Calculated properties

Compound	Space group	Case	Theory	Remark	Result
single-silanol-terminated (101) surface of α-cristobalite SiO$_2$ with a hydroxyl density of 4.9 nm⁻²	-	etch step (*NH)2(*O)SiF + H2O(g) → (*NH)2SiF(OH) + *OH (H2O breaking the Si-O back bond; NH in place of two of the site's O neighbours), A$_{cell}$ = 1.63 nm²	r2SCAN+rVV10	charges from the smooth valence density	atoms-in-molecules charge on the reacting silicon atom in the transition structure 3.18 e; atoms-in-molecules charge on the reacting hydrogen atom in the transition structure 0.66 e
EtCOOH adsorbed on bare Cu2O(111)	-	molecularly adsorbed at 0.81 per nm²	RPBE-D3//r2SCAN+rVV10	-	adsorption energy, negative when adsorption is favourable -1.40 eV
amorphous In-Ga oxide (In:Ga = 1:1)	-	Ga atom (bonded to 6 O; 3.72 Å from the defect) at an O vacancy holding one H (charge -1; as H on metal; the missing O was bonded to 1 In and 2 Ga; nearest metals In at 1.5 Å, Ga at 1.7 Å, Ga at 2.7 Å, Ga at 3.5 Å and In at 3.7 Å)	r2SCAN	such values missed their lab check; a learned potential made the glass; metals trap two of the electrons, and in HSE06 such forms are almost never as stable as charge +1	⁷¹Ga QCC (C_Q) -17.4 MHz; quadrupolar asymmetry parameter η$_Q$ 0.58
clean C54-TiSi$_2$(001)	-	MoF6 adsorbed, in-plane cell area 1.57 nm²	transition-state theory on r2SCAN+rVV10	not checked against measurements; a lower, reacted state exists; includes a rearrangement of the surface; the adsorbed molecule has a nearly broken bond; the slab has a lower form	k$_B$ T² d ln k$_{des}$/dT for molecular desorption at 250 °C 4.42 eV; log10 of the desorption prefactor of the molecularly adsorbed species in s⁻¹ at 250 °C 17.9; log10 of the first-order rate constant for molecular desorption in s⁻¹ at 150 °C -34.8; log10 of the first-order rate constant for molecular desorption in s⁻¹ at 250 °C -24.7; log10 of the first-order rate constant for molecular desorption in s⁻¹ at 350 °C -17.9; log10 of the first-order rate constant for molecular desorption in s⁻¹ at 450 °C -13.0
hexagonal lanthanum oxide	P$\bar{3}$m1	$\mathrm{Ta_{i}}$ defect, growth conditions chosen to minimise the dopant's formation energy, Ta chemical potential 0 eV referenced to the element	r2SCAN with HSE06 band edges	a lower state may be missing; not checked against measurements	defect formation energy at the valence band maximum (q = +3) -6.01 eV; defect formation energy at the valence band maximum (q = +2) -2.39 eV; defect formation energy at the valence band maximum (q = +1) 1.41 eV
amorphous indium gallium zinc oxide with an atomic ratio of In:Ga:Zn = 2:1:3	-	Zn atom (neighbours O at 1.90, 1.98 and 2.15 Å; H at 1.62 Å; nearest metal Ga at 2.63 Å; 1.62 Å from the defect) at an O vacancy holding one H (charge -1; as H on metal; the missing O was bonded to 2 In, 1 Ga and 1 Zn; nearest metals In at 2.1 Å, Zn at 2.1 Å, Ga at 2.1 Å, In at 2.2 Å and Zn at 3.3 Å)	HSE06 ΔSCF on r2SCAN geometries	not checked against measurements; a learned potential made the glass; metals trap two of the electrons, and in HSE06 such forms are almost never as stable as charge +1; includes a lasting rearrangement of the glass; without the cell's charged background, about 0.2 eV higher per unit of positive charge	Zn 2p core-level binding energy shift relative to the Zn average in the defect-free film 0.62 eV
pristine Ru(0001)	-	reaction HfCp(NMe2)3 → Hf(C5H5)(NMe2)2* + NMe2* (HfCp(NMe2)3 = (cyclopentadienyl)tris(dimethylamido)hafnium) at a full inhibitor layer of methanethiol (bound by MeSH → CH3S* + ½ H2; 6.3 per nm²), less one molecule per cell,, in-plane cell area 1.57 nm²	optB88-vdW//r2SCAN+rVV10	not checked against measurements; the inhibitors move aside, over an unknown barrier	E$_{TS}$ − E(separated reactants) 1.56 eV; E$_{TS}$ − E$_{IS}$, with the adsorbed state as initial state (IS) 2.44 eV; change in transition-state energy on inhibition, inhibited minus uninhibited, most favourable site on each surface 3.27 eV; energy of the adsorbed products relative to the separated reactants 1.47 eV
water molecule taken up intact or as two OH groups by an amorphous oxide of indium, gallium and zinc in the atomic ratio 1:3:6	-	at a site beside a void where it rests at charge 0 as two hydroxyls, with O bonded to Ga at 1.86 Å, Ga at 1.90 Å, and O bonded to Zn at 1.97 Å, Zn at 2.04 Å, Zn at 2.07 Å, Fermi level at the conduction band minimum, against water vapour	r2SCAN	a learned potential made the glass; not checked against measurements, and a related check on crystals missed; without dispersion; one site in one model	charged-state formation energy (q = 0) -1.89 eV
Si–Si bond scission by HF$_2$⁻ in water for the silicon model cluster Si(SiH$_3$)$_2$F–SiH$_3$	-	3 additional explicit H₂O, etchant at 1 mol L⁻¹, associative reaction path	ωB97M-V/C-PCM//B3LYP-D4	this method missed its lab check; B3LYP-D4 and ωB97M-V disagree, so the saddle may be misplaced	effective activation Gibbs energy at 25 °C (maximum rise above the lowest preceding minimum, reactants included) 76.5 kJ mol⁻¹; lg(k/s⁻¹) per bond from Eyring theory at 25 °C and c(etchant) = 1 mol/L -0.6
the gas-phase reaction [B(vinyl)Cl2]2 → 2 B(vinyl)Cl2	-	-	r2SCAN-D4//PBE0-D3(BJ)	not checked against measurements; the dimer is a loose pair	ΔH$_{diss}$(298 K) 14.8 kJ mol⁻¹
1L MoS$_2$ covered by amorphous Al$_2$O$_3$	-	O dangling bond (backed by one Al) with F in place of the O (charge 0; 0.8 Å into the amorphous Al2O3 from the interface; nearest its centre are F at 0.0 Å, Al at 1.7 Å and H at 2.5 Å) in a stack	PBEsol on HSE06+D3(BJ) geometries	atoms' shifts narrowly missed their lab check; one small model of the interface	defect-induced O 1s core-level binding-energy shift without final-state effects, for an individual atom 4.3 Å from the defect centre -0.02 eV
dimerized Si(100) (2×1) fully covered by OH/H pairs, one per dimer, with the OH groups in line along one side of the row	-	surface O atom (bonded to H and Si, and to Zr of the adsorbate; level with the adsorbate-free surface's top heavy atom; one of 2 alike) beside intact adsorbed ZrCl4, at a coverage of 0.85/nm²	r2SCAN on r2SCAN+rVV10 geometries	-	ground-state QTAIM charge of O -1.50 e; q$_{Bader}$(O) with the core hole (hole charge included) -0.92 e